Computed values

InGaSe2 (space group P6_3mc), neutral Ga antisite on the In site (Ga_In), supercell size: 32 atoms, reference: pure elements | PBE+D3(BJ) | defect formation enthalpy ΔHf -0.2 eV